Task: estimate the HSE06 result for HfTi$_2$C$_3$ (P$\bar{3}$m1, No. 164) (under 5 GPa pressure).
Answer: D(E) averaged from about 0.4 eV below to about 0.4 eV above E$_F$ 0.079 states/eV per atom

Q: What does GLLB-SC give for BeHgS$_2$ (P$\bar{4}$m2, No. 115)?
A: The CBM effective mass is 0.21 mₑ.